Ir(111) with one fcc-bound O atom per four top-layer Ir atoms (2×2 periodicity), S atom (bonded to 3 Ir of the surface) of adsorbed atomic S, surface coverage 0.98 nm⁻² by r2SCAN+rVV10 => minimum adsorbate–substrate bond length d(S–Ir) 2.28 angstrom, maximum S–Ir bond distance to the substrate 2.30 angstrom, z coordinate relative to the highest non-hydrogen atom of the slab without adsorbate 0.5 angstrom